First-principles data

Calculations on Rb$_3$S$_6$TbY$_2$ [C2/m, monoclinic] with r²SCAN+rVV10 yield a 4p orbital population per Rb atom (occupied states) of 6.0, a barycentre of the filled part of the Rb 4p band referenced to the valence band edge E$_v$ of -10.10 eV, a 5d orbital population per Tb atom (occupied states) of 1.8, a 4d orbital population per Y atom (occupied states) of 1.7, a 3p orbital population per S atom (occupied states) of 5.0 and a barycentre of the filled part of the S 3p band referenced to the valence band edge E$_v$ of -1.40 eV.